{"formula": "cubic AlNiCrTi", "sg": "F-43m", "case": "uniaxial strain ∥ [001]: -1.2%", "xc": "HSE06", "remark": "without LO-TO splitting", "ω_max(Γ) [cm^-1]": 322}
{"formula": "tetragonal Mg2K2PAs", "sg": "P4mm", "xc": "SCAN", "remark": "doubtful: it includes the strain energy of another functional's geometry", "heat of formation [eV atom⁻¹]": -0.81}
{"formula": "trigonal Bi2In2Se5", "sg": "P-3m1", "case": "biaxially strained by -3% in the (0001) plane", "xc": "SevenNet-0+D3(BJ) (machine-learned potential)", "cell volume per atom [Å^3/atom]": 26.2}
{"formula": "SnSi3", "sg": "P-4m2", "case": "+1.5% uniaxial strain along [100]", "xc": "r²SCAN", "cell volume per atom [Å^3/atom]": 23.6}
{"formula": "HfTaSi", "sg": "P4/nmm", "xc": "PET-OMAD-S (machine-learned potential)", "remark": "without LO-TO splitting", "ω_max(Γ) [cm^-1]": 357}
{"formula": "Lu4S2TeSeH4", "sg": "C2/m", "xc": "PBEsol", "remark": "doubtful", "conduction-band effective mass [m₀]": 0.45}
{"formula": "cubic InAu2Y", "sg": "Fm-3m", "case": "fixed ZrAu2In cell", "xc": "WC", "near-Fermi-level density of states (DOS, window half-width ≈ 0.2 eV) [states/eV per atom]": 0.378}
{"formula": "ScZrNi2", "sg": "Fm-3m", "xc": "PBEsol", "heat of formation [eV atom⁻¹]": -0.44}
{"formula": "tetragonal AlRh2Ta", "sg": "P4/mmm", "xc": "HSE06", "remark": "without LO-TO splitting", "ω_max(Γ) [cm^-1]": 346}
{"formula": "trigonal Al2GaP2As", "sg": "P3m1", "xc": "PET-MAD-S 1.6+D3(BJ) (machine-learned potential)", "heat of formation [eV atom⁻¹]": -0.60}
{"formula": "Ta2TiSi2C5", "sg": "P3m1", "case": "-4.5% biaxial strain in the (11-20) plane", "xc": "HSE06", "near-Fermi-level density of states (DOS, window half-width ≈ 0.2 eV) [states/eV per atom]": 0.145, "energy relative to the unstrained structure [meV atom⁻¹]": 60.15, "avg. in-plane stress (+ = tension) [GPa]": -16.05}
{"formula": "triclinic As4SeS", "sg": "P-1", "xc": "rVV10", "cell volume per atom [Å^3/atom]": 26.3}